Simulation summary

When Rb2TlTeSe (space group No. 11) is calculated with r2SCAN+rVV10, the volume-specific absorption cross-section σ_abs/V of a small sphere in H₂O (400–700 nm) is 8.2 μm²/μm³ and the volume-specific absorption cross-section σ_abs/V of a small sphere in H₂O (700–1350 nm) is 13 μm²/μm³. We ran DFT-r2SCAN on La2TiIr3Si4 (space group No. 115) and found that its volume-specific absorption cross-section σ_abs/V of a small sphere in H₂O (400–700 nm) is 18 μm²/μm³ and its volume-specific absorption cross-section σ_abs/V of a small sphere in H₂O (700–1350 nm) is 6.2 μm²/μm³. We ran DFT-r2SCAN on AuAlBi (space group No. 129) and found that its volume-specific absorption cross-section σ_abs/V of a small sphere in H₂O (400–700 nm) is 9.9 μm²/μm³ and its volume-specific absorption cross-section σ_abs/V of a small sphere in H₂O (700–1350 nm) is 3.1 μm²/μm³. We ran DFT-r2SCAN on Ca2AlSi3 (space group No. 44) and found that its volume-specific absorption cross-section σ_abs/V of a small sphere in H₂O (400–700 nm) is 17 μm²/μm³ and its volume-specific absorption cross-section σ_abs/V of a small sphere in H₂O (700–1350 nm) is 7.6 μm²/μm³. We ran DFT-r2SCAN on Sc2NiSe (space group Cmcm) and found that its volume-specific absorption cross-section σ_abs/V of a small sphere in H₂O (400–700 nm) is 18 μm²/μm³ and its volume-specific absorption cross-section σ_abs/V of a small sphere in H₂O (700–1350 nm) is 8.8 μm²/μm³. We ran DFT-r2SCAN on Y2NiAu3 (space group Pmm2) and found that its volume-specific absorption cross-section σ_abs/V of a small sphere in H₂O (400–700 nm) is 24 μm²/μm³ and its volume-specific absorption cross-section σ_abs/V of a small sphere in H₂O (700–1350 nm) is 6.4 μm²/μm³. When VFeRuGa (space group No. 216) is calculated with DFT-r2SCAN, the volume-specific absorption cross-section σ_abs/V of a small sphere in H₂O (400–700 nm) is 6.5 μm²/μm³ and the volume-specific absorption cross-section σ_abs/V of a small sphere in H₂O (700–1350 nm) is 1.6 μm²/μm³. We ran r2SCAN+rVV10 on Bi3SbAs4 (space group Pm-3m) and found that its volume-specific absorption cross-section σ_abs/V of a small sphere in H₂O (400–700 nm) is 2.2 μm²/μm³ and its volume-specific absorption cross-section σ_abs/V of a small sphere in H₂O (700–1350 nm) is 0.57 μm²/μm³. When La2RuIn (space group No. 38) is calculated with DFT-r2SCAN, the volume-specific absorption cross-section σ_abs/V of a small sphere in H₂O (400–700 nm) is 16 μm²/μm³ and the volume-specific absorption cross-section σ_abs/V of a small sphere in H₂O (700–1350 nm) is 5.2 μm²/μm³. We ran DFT-r2SCAN on Mg3Ni7As4 (space group No. 12) and found that its volume-specific absorption cross-section σ_abs/V of a small sphere in H₂O (400–700 nm) is 18 μm²/μm³ and its volume-specific absorption cross-section σ_abs/V of a small sphere in H₂O (700–1350 nm) is 6.9 μm²/μm³. When La6RhIr2Pt (space group No. 146) is calculated with DFT-r2SCAN, the volume-specific absorption cross-section σ_abs/V of a small sphere in H₂O (400–700 nm) is 15 μm²/μm³ and the volume-specific absorption cross-section σ_abs/V of a small sphere in H₂O (700–1350 nm) is 6.5 μm²/μm³. When Mg5ZnGa (space group No. 123) is calculated with DFT-r2SCAN, the volume-specific absorption cross-section σ_abs/V of a small sphere in H₂O (400–700 nm) is 8.7 μm²/μm³ and the volume-specific absorption cross-section σ_abs/V of a small sphere in H₂O (700–1350 nm) is 2.6 μm²/μm³. We ran DFT-r2SCAN on Ag2Au4In3 (space group C2/m) and found that its volume-specific absorption cross-section σ_abs/V of a small sphere in H₂O (400–700 nm) is 13 μm²/μm³ and its volume-specific absorption cross-section σ_abs/V of a small sphere in H₂O (700–1350 nm) is 2.9 μm²/μm³. We ran r2SCAN+rVV10 on PdRhTe6 (space group No. 148) and found that its volume-specific absorption cross-section σ_abs/V of a small sphere in H₂O (400–700 nm) is 12 μm²/μm³ and its volume-specific absorption cross-section σ_abs/V of a small sphere in H₂O (700–1350 nm) is 3.2 μm²/μm³. When MgRh3Ga2 (space group P4/mmm) is calculated with DFT-r2SCAN, the volume-specific absorption cross-section σ_abs/V of a small sphere in H₂O (400–700 nm) is 17 μm²/μm³ and the volume-specific absorption cross-section σ_abs/V of a small sphere in H₂O (700–1350 nm) is 6.4 μm²/μm³. We ran DFT-r2SCAN on Ir5CuZn6 (space group Cmmm) and found that its volume-specific absorption cross-section σ_abs/V of a small sphere in H₂O (400–700 nm) is 18 μm²/μm³ and its volume-specific absorption cross-section σ_abs/V of a small sphere in H₂O (700–1350 nm) is 5.9 μm²/μm³.